First-principles data

Compound, Space group, Case, Theory, Total (electronic + ionic) dielectric constant
HfSnO4, Cmmm, "+3% biaxial strain in the (001) plane, other dimensions held", LDA, 20.0